DFT results

r2SCAN meta-GGA run on orthorhombic Ru4SnTi3 (Pmmm, No. 47) finished: N_3d(EF) of Ti in states/(eV·Ti atom) = 0.17, N_4d(EF) of Ru in states/(eV·Ru atom) = 0.065, N_5s(EF) of Sn in states/(eV·Sn atom) = 0.019, N_5p(EF) of Sn in states/(eV·Sn atom) = 0.043
r2SCAN meta-GGA run on Pd8ZnSb2 (Immm) finished: N_4d(EF) of Pd in states/(eV·Pd atom) = 0.20, N_3d(EF) of Zn in states/(eV·Zn atom) = 0.005, N_5s(EF) of Sb in states/(eV·Sb atom) = 0.055, N_5p(EF) of Sb in states/(eV·Sb atom) = 0.33
r2SCAN+rVV10 run on orthorhombic Bi2PdSr (Cmcm, No. 63) finished: N_4d(EF) of Sr in states/(eV·Sr atom) = 0.24, N_4d(EF) of Pd in states/(eV·Pd atom) = 0.28, N_6s(EF) of Bi in states/(eV·Bi atom) = 0.036, N_6p(EF) of Bi in states/(eV·Bi atom) = 0.43
r2SCAN meta-GGA run on rhombohedral In2Pd3Ti2 (R-3m, No. 166) finished: N_3d(EF) of Ti in states/(eV·Ti atom) = 0.99, N_4d(EF) of Pd in states/(eV·Pd atom) = 0.18, N_5s(EF) of In in states/(eV·In atom) = 0.026, N_5p(EF) of In in states/(eV·In atom) = 0.26